crystal  symmetry  system  functional  remark  result
orthorhombic Ti₂Rh₅Si  Pbam  neutral silicon antisite on the rhodium site (next to 6 Rh, 2 Si and 4 Ti), 32-atom simulation cell  DFT-HSE06  -  density of states within about 0.4 eV of the Fermi energy 0.255 states/eV per atom
Rb3K2AgSb2  R-3m  -  DFT-PBEsol  -  lowest q = 0 optical phonon frequency ν_opt (minus sign if imaginary) 37.22 1/cm
monoclinic PdNi₇GeSi₇  Pm  neutral silicon-site vacancy (site 4 of 7), 32-atom simulation cell  DFT-r2SCAN  -  density of states within about 0.4 eV of the Fermi energy 0.292 states/eV per atom
tetragonal Ba₈Ca  I4/mmm  (001) face, 9.4 Å thick film  DFT-r2SCAN  -  calculated VBM–CBM gap 0.00 eV
hexagonal Ti₃Nb₃Ge₂Si  P6̄2m  (101̄0) face, 5.9 Å thick film  DFT-HSE06  doubtful: it includes the strain energy of another functional's geometry  surface energy 2.52 J m⁻²
trigonal Ca₃ZnAl₃Sn₂  P31m  antimony substitutional on tin, 1 in every 12 substituted  DFT (LDA)  -  density of states within about 0.4 eV of the Fermi energy 0.355 states/eV per atom
orthorhombic AuAg₂  Fddd  gallium substitutional on gold, 1 in every 8 substituted  HISS  -  density of states within about 0.4 eV of the Fermi energy 0.227 states/eV per atom
orthorhombic TlCuZrSe₃  Cmcm  neutral zirconium antisite on the thallium site, 36-atom host supercell, chemical potentials taken from the elemental phases  DFT-HSE06  doubtful: it includes the strain energy of another functional's geometry  E_form 0.15 eV
TiW7  P4/mmm  neutral O interstitial, 32-atom cell  DFT-r2SCAN  -  density of states within about 0.4 eV of the Fermi energy 0.423 states/eV per atom
hexagonal La₃IrSn₃Ge₂  P6̄2m  (101̄0) face, 19.8 Å thick film  DFT-r2SCAN  doubtful: the cells may differ in a second way, such as a distortion that only some of them made, so their differences needn't come from the stated change  surface energy 0.56 J m⁻²
orthorhombic AcBr₂I  Cmcm  (100) face, 9.6 Å thick film  DFT-HSE06  -  electron affinity (EA) 2.66 eV
rhombohedral Cd₃Zn₄Se₇  R3  mercury substitutional on cadmium, 1 in every 6 substituted  AM05  doubtful: it includes the strain energy of another functional's geometry  ΔE_sub 0.73 eV